DFT results

cubic titanium oxide (TiO2) (Fd-3m), -1.2% (001) biaxial strain
functional: GGA-PBEsol
remark: without LO-TO splitting
top zone-centre optical mode: 998 cm^-1
measured: unstrained TiO2 (rutile, P42/mnm): highest zone-centre phonon = 826 cm⁻¹ (Raman-active B2g mode)